Simulation summary

According to optB88-vdW, BaGaGePbPt (space group Aem2) has an electronic density of states near the Fermi level (within about 0.4 eV) of 0.414 states/eV per atom.
According to HSE06, a neutral H interstitial in Ca2Rh3CuSb4 (space group P-4m2) (30-atom cell) has an electronic density of states near the Fermi level (within about 0.4 eV) of 0.388 states/eV per atom.